{"formula": "tetragonal Co1 Ni4", "sg": "I4/m", "case": "shear strain of +3% between the [110] and [001] directions", "xc": "PBEsol+DMFT", "largest persistent d-electron local moment in the paramagnet [μ_B]": 1.261, "maximum equal-time d-shell moment [μ_B]": 1.744, "quasiparticle mass enhancement factor m*/mb": 2.586}
{"formula": "tetragonal Ca2 Cr1 O4", "sg": "I4/mmm", "xc": "PBEsol+DMFT", "largest persistent d-electron local moment in the paramagnet [μ_B]": 1.691, "maximum equal-time d-shell moment [μ_B]": 2.252, "quasiparticle mass enhancement factor m*/mb": 3.377}
{"formula": "trigonal Hg1 Mn5 S4 Se2", "sg": "P3m1", "case": "with the lattice vectors of Cd5HgS4Se2", "xc": "PBEsol+DMFT", "largest persistent d-electron local moment in the paramagnet [μ_B]": 4.849, "maximum equal-time d-shell moment [μ_B]": 4.864}
{"formula": "tetragonal Co2 Si2 Ta1", "sg": "I4/mmm", "xc": "PBEsol+DMFT", "largest persistent d-electron local moment in the paramagnet [μ_B]": 0.104, "maximum equal-time d-shell moment [μ_B]": 1.335, "quasiparticle mass enhancement factor m*/mb": 1.212}